First-principles data

We ran DFT (LDA) on Pt3La (Pm-3m) and found that its enthalpy of formation is -0.8 eV/atom. We ran DFT-HSE06 on HfAgScSe4 (Imma) and found that its calculated band gap E_g is 1.1 eV.